Computed values

Crystal & Space group & Method & Calculated absorption onset relative to the band gap [eV] & Photon energy at which the direct absorption coefficient reaches 10 μm⁻¹ [eV] & Direct contribution to the absorption coefficient at 589 nm [per μm] & Ideal solar cell efficiency η (thickness L = 0.5 μm, direct absorption) [%] \\
\hline
Cl₆InPuV & P3̄1c & r²SCAN+U+rVV10 shifted to the HSE06 gap & 0.09 & 2.90 & 0.00 & 6.8 \\